According to strained cells' levels (r2SCAN, without spin-orbit coupling), orthorhombic SnZnAsP (I2₁2₁2₁) has a hole deformation potential of 1.8 eV.

At the strained cells' levels (r2SCAN, without spin-orbit coupling) level, orthorhombic Ag₂GeO₃ (silver metagermanate) (P2₁2₁2₁) shows a hole deformation potential of 4.3 eV.

According to strained cells' levels (r2SCAN, without spin-orbit coupling), orthorhombic ZrCuKS₃ (Cmcm) has a hole deformation potential of 2.4 eV.

At the strained cells' levels (r2SCAN, without spin-orbit coupling) level, monoclinic MgNa₂SiO₄ (Pc) shows a hole deformation potential of 2.6 eV.

According to strained cells' levels (r2SCAN, without spin-orbit coupling), orthorhombic ordered SnSe₀.₅S₀.₅ (Pmc2₁) has a hole deformation potential of 4.2 eV.

At the strained cells' levels (r2SCAN, without spin-orbit coupling) level, HgZn3Se4 (Pmn21) (temperature: 600, bands: hse06, carriers: holes, doping: 19) shows a hole deformation potential of 2.4 eV.

According to strained cells' levels (r2SCAN, without spin-orbit coupling), rhombohedral SbSiTe₃ (R3̄) has a hole deformation potential of 3.2 eV.

According to strained cells' levels (r2SCAN, without spin-orbit coupling), triclinic ZnCu₂SiSe₂S₂ (P1) (temperature: 600, bands: hse06, carriers: holes, doping: 19) has a hole deformation potential of 1.3 eV.